Computed values

Task: estimate the r2SCAN meta-GGA result for a Ga atom (neighbours O at 1.81, 1.84, 1.86 and 1.88 Å; nearest metal Zn at 2.95 Å) in amorphous phase of InGaZnO4 (3 K/ps quench) (pristine structure from quench run 6) (remark: not checked against measurements; a learned potential made the glass).
Answer: initial-state Ga 1s binding energy relative to the average for gallium in the defect-free film 0.06 eV

Q: What does r2SCAN meta-GGA give for a Ga atom (bonded to 5 O; 2.33 Å from the defect) at an O vacancy (charge 0; the missing O was bonded to 4 Ga; nearest metals Ga at 1.5 Å, Ga at 2.0 Å, Ga at 2.3 Å, Ga at 2.4 Å and Ga at 3.3 Å) in amorphous indium-gallium oxide (1:5 In:Ga) (remark: not checked against measurements; a learned potential made the glass; with the core hole its sign may differ)?
A: The initial-state Ga 1s binding energy relative to the average for gallium in the defect-free film is 0.11 eV and the Ga 1s binding energy shift in the initial-state approximation, relative to the same atom without the defect is 0.16 eV.

Task: estimate the r2SCAN meta-GGA result for a Ga atom (bonded to 4 O; 3.60 Å from the defect) at an O vacancy (charge +2; the missing O was bonded to 3 Ga; nearest metals Ga at 1.9 Å, Ga at 2.8 Å, Ga at 2.9 Å, Ga at 3.1 Å and Ga at 3.6 Å) in amorphous gallium-zinc oxide (5:1 Ga:Zn) (remark: not checked against measurements; a learned potential made the glass; includes a lasting rearrangement of the glass; without the cell's charged background, about 0.2 eV higher per unit of positive charge; with the core hole its sign may differ).
Answer: initial-state Ga 1s binding energy relative to the average for gallium in the defect-free film -0.15 eV and Ga 1s binding energy shift in the initial-state approximation, relative to the same atom without the defect -0.19 eV

Task: estimate the r2SCAN meta-GGA result for a Ga atom (bonded to 4 O; 2.35 Å from the defect) at interstitial H (charge -1; as a hydroxyl; nearest metals Ga at 2.3 Å, Zn at 2.6 Å, In at 2.7 Å, Ga at 2.7 Å and Ga at 3.0 Å) in amorphous In-Ga-Zn oxide (In:Ga:Zn = 3:2:1) (remark: not checked against measurements; a learned potential made the glass; it may ionize in a larger cell; metals trap two of the electrons, and in HSE06 such forms are almost never as stable as charge +1; without the cell's charged background, about 0.2 eV higher per unit of positive charge; with the core hole its sign may differ).
Answer: initial-state Ga 1s binding energy relative to the average for gallium in the defect-free film 0.31 eV and Ga 1s binding energy shift in the initial-state approximation, relative to the same atom without the defect 0.02 eV

Q: What does r2SCAN meta-GGA give for a Ga atom (bonded to 4 O; 3.38 Å from the defect) at an O vacancy holding two H (charge 0; as two H on metals; the missing O was bonded to 1 In, 1 Ga and 1 Zn; nearest metals Zn at 2.1 Å, Ga at 2.2 Å, In at 2.6 Å, Ga at 2.8 Å and Zn at 3.1 Å) in amorphous oxide with a metal composition of In:Ga:Zn = 1:4:1 (remark: not checked against measurements; a learned potential made the glass; with the core hole its sign may differ)?
A: The initial-state Ga 1s binding energy relative to the average for gallium in the defect-free film is 0.47 eV and the Ga 1s binding energy shift in the initial-state approximation, relative to the same atom without the defect is 0.07 eV.

Task: estimate the r2SCAN meta-GGA result for a Ga atom (bonded to 6 O; to 5 O without the defect; 3.60 Å from the defect) at an O vacancy (charge +2; the missing O was bonded to 3 Ga; nearest metals Ga at 1.9 Å, Ga at 1.9 Å, Ga at 2.0 Å, Ga at 3.1 Å and Ga at 3.2 Å) in Ga2O3 (amorphous) (remark: not checked against measurements; a learned potential made the glass; without the cell's charged background, about 0.2 eV higher per unit of positive charge; with the core hole its sign may differ).
Answer: initial-state Ga 1s binding energy relative to the average for gallium in the defect-free film -0.01 eV and Ga 1s binding energy shift in the initial-state approximation, relative to the same atom without the defect 0.01 eV

Q: What does r2SCAN meta-GGA give for a Ga atom (with a share of the trapped electrons; neighbours O at 1.85, 1.97 and 2.00 Å; nearest metal Zn at 2.40 Å; 1.68 Å from the defect) at an O vacancy (charge 0; the missing O was bonded to 2 Ga and 1 Zn; nearest metals Zn at 1.4 Å, Ga at 1.7 Å, Ga at 3.0 Å, Ga at 3.1 Å and Ga at 3.4 Å) in amorphous gallium-zinc oxide (1:1 Ga:Zn) (remark: not checked against measurements; a learned potential made the glass; with the core hole its sign may differ)?
A: The initial-state Ga 1s binding energy relative to the average for gallium in the defect-free film is -0.35 eV and the Ga 1s binding energy shift in the initial-state approximation, relative to the same atom without the defect is -0.33 eV.

Task: estimate the r2SCAN meta-GGA result for a Ga atom (bonded to 4 O; 3.23 Å from the defect) at an O vacancy holding two H (charge 0; as two H on metals; the missing O was bonded to 2 Ga and 2 Zn; nearest metals Zn at 1.7 Å, Ga at 2.0 Å, Ga at 2.2 Å, Zn at 2.4 Å and Zn at 3.5 Å) in amorphous gallium-zinc oxide (2:1 Ga:Zn) (remark: not checked against measurements; a learned potential made the glass; with the core hole its sign may differ).
Answer: initial-state Ga 1s binding energy relative to the average for gallium in the defect-free film 0.16 eV and Ga 1s binding energy shift in the initial-state approximation, relative to the same atom without the defect 0.07 eV